compound & space group & expt. & functional & remark & E_form [eV/atom] \\
\hline
CaGaSn & P63/mmc & - & SevenNet-l3i5 (machine-learned potential) & - & -0.5 \\
AsCu3S4 & P-43m & AsCu3S4 (phase not stated): formation enthalpy = -172.2 kJ/mol, or -0.2231 eV/atom (298 K, EMF) & TM & doubtful: it includes the strain energy of another functional's geometry & -0.1 \\
MoSe2Ta2Te4 & P3m1 & - & LDA & doubtful: it includes the strain energy of another functional's geometry & -0.4 \\
Ru2WZn & Fm-3m & - & r2SCAN & - & -0.2 \\